formula  space group  system  theory  remark  result
Ti3O  P312  r2SCAN-optimized geometry  HSE06 + Boltzmann transport with a constant mean free path  not checked against measurements  transverse ordinary magnetoresistance Δρ/ρ0 (three-axis mean, B × mean free path = 100 T·nm) 1.5 %; transverse ordinary magnetoresistance Δρ/ρ0 (three-axis mean, B × mean free path = 1000 T·nm) 33 %; relative resistivity change from orbital motion in a longitudinal magnetic field, averaged over three axes at Bℓ = 100 T nm 0.67 %; relative resistivity change from orbital motion in a longitudinal magnetic field, averaged over three axes at Bℓ = 1000 T nm 11 %
(100) HfF4  -  reaction Hf(CH3)4* → Hf vacancy + Hf(CH3)4(g) at a top Hf atom (originally bonded to 6 F), in-plane supercell area: 1.52 nm2  rev-vdW-DF2//r2SCAN+rVV10  not checked against measurements  etch product desorption energy 1.45 eV
isolated Tc⁰–Os⁰ atom pair  -  state: lowest found, energy reference: free atoms  scalar-relativistic MP2  not checked against measurements; lacks spin-orbit coupling, which matters here; far from CCSD(T), as second order isn't enough  interatomic potential at 1.5 Å 10.49 eV; interatomic potential at 1.6 Å 2.652 eV
hafnium dodecaboride  Fm-3m  r2SCAN-optimized geometry  PBEsol  -  average carrier speed at the Fermi level 11.5 ×10⁵ m/s
amorphous In-Ga-Zn oxide (In:Ga:Zn = 1:1:2)  -  O atom (bonded to 2 In and 2 Zn; 3.15 Å from the defect) at an O vacancy holding one H (charge -1; as H on metal; the missing O was bonded to 2 In and 2 Zn; nearest metals Zn at 1.6 Å, In at 1.9 Å, Zn at 2.3 Å, In at 2.8 Å and Zn at 3.5 Å)  r2SCAN  not checked against measurements; a learned potential made the glass; metals trap two of the electrons, and in HSE06 such forms are almost never as stable as charge +1; without the cell's charged background, about 0.2 eV higher per unit of positive charge; with the core hole its sign may differ  initial-state oxygen 1s core-electron binding energy minus its mean value in the film without defects 0.25 eV; change in the atom's initial-state O 1s binding energy on introducing the defect 0.05 eV
amorphous HfO2 between TiN(001) electrodes with 5.2 more O per nm²  -  added C atom (bonded to 1 N at 1.37 Å and 5 Ti at 2.08 to 2.24 Å; in the electrode's outer plane) at C on O's site (in the electrode's outer plane) in a stack  LAK ΔSCF on r2SCAN geometries  atoms' shifts narrowly missed their lab check; one small model of the interface; the stack has a lower, rebuilt form; includes a wider rearrangement of the stack; atoms move off their sites; the oxide's binding energies are probably too high  Fermi-level-referenced C 1s binding energy (calibrated with one measured line) 283.34 eV
initially bare Cu(110), after adsorbing 22.3 F per nm²  -  reaction 1/2 F2(g) → F(surface), 0.72 nm² cell  RPBE//r2SCAN+rVV10  r2SCAN+rVV10 missed its lab check; a rebuilt layer, which a real surface needn't reach  mean energy change of the reaction on going from zero to this coverage -2.21 eV; coverage-averaged reaction energy, 16.7 nm⁻² → this coverage -1.82 eV
reaction 13/3 AlH3(N(CH3)3)(g) + TiI4(g) → Al3Ti(s) + 4/3 AlI3(g) + 13/3 N(CH3)3(g) + 13/2 H2(g)  -  -  optB88-vdW//rev-vdW-DF2  this method missed its lab check, putting depositions too far uphill  reaction energy without zero-point or thermal corrections 0.17 eV; ΔrG at 200 °C, pi = 1 bar for every gas -3.95 eV; ΔrG at 300 °C, pi = 1 bar for every gas -4.74 eV; ΔrG at 400 °C, pi = 1 bar for every gas -5.55 eV
AlMe3 adsorbed on a free monolayer of MoS2, with one top S in 16 missing  -  coverage 0.72 × 10¹⁴ cm⁻², molecular state  r2SCAN+rVV10  not checked against measurements; counts from the monomer, though the vapour can be largely dimers  Ead (negative values indicate attraction to the surface) -0.65 eV
non-crystalline InGaZnO4 formed by cooling at 3 kelvin per picosecond  -  O atom (of a hydroxyl; neighbours Zn at 2.02 Å (which has 4 O), Ga at 2.16 Å (5 O), In at 2.32 Å (6 O); H at 0.991 Å; 0.99 Å from the defect) at interstitial H (charge +1; as a hydroxyl; nearest metals Zn at 2.4 Å, Zn at 2.5 Å, In at 2.6 Å, Ga at 2.9 Å and In at 3.0 Å), spectrum broadened by 1 eV, photon energies calibrated using the experimental ZnO peak  LAK with a full core hole on r2SCAN geometries  not checked against measurements; a learned potential made the glass; includes a lasting rearrangement of the glass  peak absorption cross section at the oxygen K edge (1st peak out of 2) 1.14 Mb; σ_peak (O K-edge, 2nd of 2 peaks) 1.55 Mb
the reaction AlHF2* → AlHF* + F* on Ru(0001)  -  -  r2SCAN+rVV10//rev-vdW-DF2  the same calculation in rev-vdW-DF2 missed its lab check  forward activation barrier from the adsorbed reactant 1.00 eV; transition-state energy relative to the gas-phase reactant -1.87 eV
cleavage of the Si–Si bond in the Si cluster model SiH2(OH)-SiH3 by aqueous OH⁻  -  3 added explicit waters, c(etchant) = 1 mol/L, along the associative path  B3LYP-D4/C-PCM  this method missed its lab check  free-energy increase ΔG at 25 °C between the two states identified by ωB97M-V as setting the barrier 58.2 kJ mol⁻¹
gas-phase reaction Fe(guan)3 → Fe(guan)2 + guan  -  guan: N,N'-diisopropyl-2-dimethylamidoguanidinato  a collision-limit estimate on r2SCAN-D4//PBE0-D3(BJ)  not checked against measurements; a ground state's spin is unsure  upper bound on log10(k∞/s⁻¹) at 200 °C 3.7; upper bound on log10(k∞/s⁻¹) at 300 °C 6.9; upper bound on log10(k∞/s⁻¹) at 400 °C 9.2
Al-terminated Al3Ta(110) with one Al atom in the surface plane replaced by Zn  -  -  rev-vdW-DF2  -  height h of Zn above the top atoms of the bare surface -0.02 Å; off-site relaxation distance of zinc 0.02 Å; r(Zn–nearest Al) 2.60 Å; r(Zn–nearest Ta) 2.84 Å; Bader charge on Zn -0.57 e; maximum host-atom displacement 0.05 Å
low-k organosilicate glass (SiCOH) with a 2:3 CH3:Si ratio (Si27C18O45H54 supercell)  -  one Cl2 molecule, lowest-energy site in one cell, centered 2.87 Å from the nearest atom of the pristine glass, shortest contact Cl–O 2.72 Å  PBE0-D3(BJ) on r2SCAN+rVV10 geometries  not checked against measurements; the glass is a bond-switching model; for the intact gas, which may also react with the glass  energy of solution from the gas phase (negative if energetically favourable) -0.42 eV
loss of NH2 from RuF3(NH2) to give RuF3 in the gas phase  -  -  B2GP-PLYP-D3(BJ)//ωB97X-D3(BJ)  not checked against measurements; a ground state's spin is unsure  ΔE_diss(0 K) 2.40 eV
Ta_B in free-standing monolayer h-BN  -  -  rev-vdW-DF2  such values missed their lab check  (+/2+) level relative to the valence band maximum -1.70 eV; charge-state transition energy E(+2/+1) on the absolute vacuum scale -7.68 eV; (0/+) level relative to the valence band maximum 1.79 eV; charge-state transition energy E(+1/0) on the absolute vacuum scale -4.19 eV
the gas-phase dissociative ionization e⁻ + GaH(NH2)2 → Ga(NH2)2 + H⁺ + 2 e⁻  -  -  PBE0-D3(BJ)//ωB97X-D3(BJ)  not checked against measurements  thermochemical onset at 0 K 17.04 eV
Al7BN8  Cm  Sn on B's site, an ordered alloy  HSE06  -  shortest Sn–N separation, defect charge +1 2.04 Å; off-centre displacement of the Sn atom at charge +1 0.08 Å; shortest Sn–N separation, defect charge -1 2.13 Å; off-centre displacement of the Sn atom at charge -1 0.18 Å
V_Se–F_Se vacancy–substitution complex, coplanar, in isolated monolayer 2H-WSe2  -  -  rev-vdW-DF2  such values missed their lab check  (2−/−) level relative to the valence band maximum 2.18 eV; (2−/−) level's depth below the conduction band minimum -0.58 eV; charge-state transition energy E(-1/-2) on the absolute vacuum scale -3.13 eV
gaseous PH2(NMe2)  -  name: (dimethylamino)phosphine  r2SCAN-D4//ωB97X-D3(BJ)  not checked against measurements  VIE 8.48 eV; AIE 7.56 eV
gaseous La(SMe)3⁻  -  doublet, anion of: tris(methanethiolato)lanthanum  ωB97X-D3(BJ)  -  central atom–ligand distance d(La–S) 2.731 Å; smallest angle subtended at lanthanum by two bonded sulfur atoms 114 °; maximum bond angle θ(S-La-S) 115 °
4H-carborundum  -  C_i–B_Si complex, 4H polytype, charge 0, spin 1/2, on the hexagonal site of Si, about Cs symmetry, nucleus: Si with 4 C at 1.87 to 1.94 Å, 2.94 Å from the atom with the most spin, mean of 2 alike  PBEsol on HSE06 geometries  the isotropic part lacks core polarization  isotropic ²⁹Si hyperfine parameter A_iso -82.7 MHz; silicon-29 dipolar hyperfine coupling constant (A∥ − A_iso)/2 -5.27 MHz
AlCl3 adsorbed on chlorinated m-HfO2(-111) (2.3 nm⁻² terminal Cl, 6.9 nm⁻² bridging Cl)  -  coverage 0.76 × 10¹⁴ cm⁻², molecular state  HSE06-D3//r2SCAN+rVV10  not checked against measurements  E_ads (vs. ½ Al2Cl6) -0.48 eV
gaseous ZrCl2(NMe2)2⁺  -  doublet, cation of: dichlorobis(dimethylamido)zirconium  ωB97X-D3(BJ)  -  zero-point energy EZP 4.501 eV
gas-phase EI fragmentation GaCl2(NSi2H6) + e⁻ → [GaCl(NSi2H6)]⁺ + Cl + 2e⁻  -  -  CCSD(T)//ωB97X-D3(BJ)  not checked against measurements  thermochemical onset at 0 K 11.59 eV
O vacancy with added N near the interface of amorphous HfO2 on monolayer WSe2  -  depth in a-HfO2 = 2.0 Å, relative to interface 1  HSE06+D3(BJ)  one site in one model; not checked against measurements  binding energy with respect to atomic N (positive = exothermic binding), q = 0 → 0 6.42 eV
hexagonal molybdenum monophosphide  -  -  r2SCAN  not checked against measurements  PDOS_Mo-p(EF)/ΣPDOS(EF) 1 %; percentage Mo d character of the projected density of states at the Fermi level 86 %; percentage P s character of the projected density of states at the Fermi level 1 %; PDOS_P-p(EF)/ΣPDOS(EF) 10 %; percentage P d character of the projected density of states at the Fermi level 2 %
HCl/a-SiO2 (dried surface, strained exposed Si, 1.4 free OH nm⁻²)  -  coverage 0.69 × 10¹⁴ cm⁻², molecular state  RPBE-D3//r2SCAN+rVV10  the same calculation in r2SCAN+rVV10 missed its lab check; one small patch, and a learned potential made the glass; the surface is metastable, as it has a lower form  Ead (negative values indicate attraction to the surface) -0.36 eV
Rh/Si-terminated B20 RhSi(100) with a flat, clean surface  -  terminated with the top layer 0.89 Å above the next (Rh/Si) layer, (1×1) surface cell  r2SCAN  -  change in the topmost interlayer distance, relative to its unrelaxed value -18.7 %
short-circuited TiN(111)/Pca2_1-Hf0.5Zr0.5O2(001)/TiN(111) heterostructure with each electrode terminated by its Ti plane  -  8 cation planes thick, ordered alloy, rock-salt TiN strained to fit the film, abrupt single-domain model, polarization counted from cubic fluorite, with 1/2 O added for each outermost cation at its top interface, polarized away from the top interface, at the interface that the polarization points away from  r2SCAN+rVV10  not checked against measurements; the film became distorted at an interface  distance between the film's outermost cation plane and the first electrode plane 2.82 Å; corrugation of the electrode plane nearest the film 0.12 Å; areal Bader charge density of the nearer half of the electrode 8.99 e/nm²; ⟨q_Bader⟩ of the film's outermost O atoms -1.41 e; maximum height of the film's O atoms above its outermost cation plane 1.66 Å
the aqueous oxidation of the Si-Si bond of Si(OH)F-Si on an edge of a ten-atom cage cut from silicon and capped with H, as on a (100) face (a cluster model of silicon) by H2O2  -  3 further explicit waters, etchant at 1 mol/L, multistep oxidation  B3LYP-D4/C-PCM  this method missed its lab check  free-energy increase ΔG at 25 °C between the two states identified by ωB97M-V as setting the barrier 68.3 kJ mol⁻¹